Simulation summary

formula	case	functional	d(Si_ads–Mo_surf), shortest [angstrom]	intramolecular Si–H bond length of the adsorbed species [angstrom]
SiH on Mo(110) with 7.1 preadsorbed SiCl per nm²	slab area 1.12 × 10⁻¹⁴ cm² per cell	rev-vdW-DF2	2.46	1.49